Simulation summary

With ωB97X-D3(BJ), we obtain for the reactant complex of the gas-phase ligand exchange CuI + SiH(CH3)3 → CuH + SiI(CH3)3 (singlet) a Cu–I distance (bond broken in the reaction) of 2.38 Å, a MBO(Cu–I) for the bond broken during the reaction of 1.02, a Si–H distance (bond broken in the reaction) of 1.58 Å, a MBO(Si–H) for the bond broken during the reaction of 0.53, a r_Cu–H (bond formed during the reaction) of 1.60 Å and a copper-hydrogen bond order from Mayer analysis for the bond that the reaction forms of 0.39.
Calculations on the gas-phase protolysis Cu(hfac)(vtms) + HI → Cu(vtms)I + Hhfac (Hhfac: hexafluoroacetylacetone (enol), hfac: hexafluoroacetylacetonate, vtms: vinyltrimethylsilane, SiC5H12) with ωB97X-D3(BJ) yield a newly formed Cu–I bond distance in product 1 of 2.39 Å, a Cu–I Mayer bond order in the first product (new bond) of 1.03, a Hirshfeld stockholder charge on the first product's copper atom of 0.32 e, a H–O internuclear separation for the new bond in the second-listed product of 0.99 Å and a Mayer bond order (MBO) of the newly formed H–O bond in the second product of 0.88.